Calculated properties

With DFT-r2SCAN, we obtain for Ta3Mo5 [R-3m] a C11 of 376 GPa, a C12 of 176 GPa, a C13 of 196 GPa, a C33 of 360 GPa, a C44 of 119 GPa and a C14 of 27.6 GPa.